First-principles data

formula & space group & functional & polycrystalline shear modulus in the Voigt-Reuss-Hill approximation [GPa] & Young's modulus (Voigt–Reuss–Hill average) [GPa] & elastic stiffness c11 [GPa] & elastic stiffness c12 [GPa] & elastic stiffness c13 [GPa] & elastic stiffness c33 [GPa] \\
\hline
MnCo2Tl3 & P4/mmm & MACE-MPA-0 (machine-learned potential) & 19.32 & 53.86 & 100.5 & 75.77 & 78.16 & 95.19 \\